compound; symmetry; method; shortest Sb–O distance [angstrom]; shortest Mg–O distance [angstrom]; shortest La–O distance [angstrom]
Mg₂La₃Sb₃O₁₄; R3̄m, #166; r²SCAN; 1.94; 1.97; 2.38